Within HSE06@PBE, trigonal CdPbSSe in No. 156 (under uniaxial strain of +1% in the [11-20] direction) is found to have a theoretical smallest direct gap of 1.325 eV.
Within HSE06@PBE, monoclinic ZrGe2SiO8 in No. 5 (biaxial ε_∥ = +3%, (001) plane) is found to have a theoretical smallest direct gap of 6.285 eV.